Computed values

According to optB88-vdW, orthorhombic SnPb3STeSe2 in Pmm2, No. 25 has a theoretical band gap of 0.52 eV.
According to r2SCAN meta-GGA, tetragonal Li2GaScO4 in I-4, No. 82 has a theoretical band gap of 4.88 eV.
According to GAM, tetragonal TaRu5Si4 in P4/mmm, No. 123 ((110)-plane biaxial strain: -0.75%) has a theoretical band gap of 0.00 eV.
At the r2SCAN meta-GGA level, orthorhombic Ta5V in Cmmm, No. 65 shows a theoretical band gap of 0.00 eV.
At the HSE06 hybrid DFT level, NbPt3 in Pm-3m (+1% biaxial strain in the (001) plane, other dimensions held) shows a theoretical band gap of 0.00 eV.
According to optB86b-vdW, cubic NaMoAl2F6 in Fm-3m, No. 225 (with the lattice vectors of NaMoTl2F6) has a theoretical band gap of 0.45 eV.
According to HSE06 hybrid DFT, trigonal La3YS6 in P3m1, No. 156 ((11-20)-plane biaxial strain: -0.5%) has a theoretical band gap of 3.04 eV.
At the DD-r²SCANH level, BeZn4Se3Te2 in Imm2 shows a theoretical band gap of 2.58 eV.
According to HISS, tetragonal Zr5Li in P4/mmm, No. 123 has a theoretical band gap of 0.00 eV.
At the vdW-DF-cx level, tetragonal PtZnC4N4 in P4_2/mcm, No. 132 shows a theoretical band gap of 4.09 eV.
According to HSEsol, tetragonal Ti4Ni4In2BiSb in I-4, No. 82 has a theoretical band gap of 0.58 eV.
At the TASK level, zinc-blende boron nitride ([111] axis strained uniaxially by -1%) shows a theoretical band gap of 5.37 eV. In the lab, unstrained BN (zincblende, F-43m) shows a band gap of 6.2 eV (298 K).